Calculated properties

hexagonal palladium silicide Pd₂Si (space group P6̄2m), averaged over orientations, single crystal with fully diffuse surfaces
functional: r2SCAN + spin-orbit coupling + a Boltzmann size-effect model
remark: not checked against measurements; its bulk resistivity comes from a calculation that missed its lab check; the phonons aren't converged
resistivity of a 5 nm wide square wire at 295 K: 61.8 uOhm cm
resistivity of a 10 nm wide square wire at 295 K: 42.0 uOhm cm
resistivity of a 20 nm wide square wire at 295 K: 32.2 uOhm cm
resistivity of a 50 nm wide square wire at 295 K: 26.5 uOhm cm

hexagonal intermetallic Cu₃Sn (space group P6₃/mmc), (0001) top surface, current in that plane and perpendicular to [11-20], single crystal with fully diffuse surfaces
functional: r2SCAN + a Boltzmann size-effect model
remark: not checked against measurements; its bulk resistivity comes from a calculation that missed its lab check
resistivity of a 5 nm wide square wire at 295 K: 27.1 uOhm cm
resistivity of a 10 nm wide square wire at 295 K: 17.2 uOhm cm
resistivity of a 20 nm wide square wire at 295 K: 12.2 uOhm cm

MoPt2-type VNi₂, (110) top surface, current in that plane and perpendicular to [1-10], single crystal with fully diffuse surfaces
functional: r2SCAN + a Boltzmann size-effect model
remark: not checked against measurements; its bulk resistivity comes from a calculation that missed its lab check
resistivity of a 5 nm wide square wire at 295 K: 103 uOhm cm
resistivity of a 10 nm wide square wire at 295 K: 72.7 uOhm cm
resistivity of a 20 nm wide square wire at 295 K: 57.3 uOhm cm

AlB2-type NbB₂, averaged over orientations, single crystal with fully diffuse surfaces
functional: r2SCAN + spin-orbit coupling + a Boltzmann size-effect model
remark: not checked against measurements; its bulk resistivity comes from a calculation that missed its lab check
resistivity of a 5 nm wide square wire at 295 K: 21.8 uOhm cm
resistivity of a 10 nm wide square wire at 295 K: 15.7 uOhm cm
resistivity of a 20 nm wide square wire at 295 K: 12.6 uOhm cm
resistivity of a 50 nm wide square wire at 295 K: 10.9 uOhm cm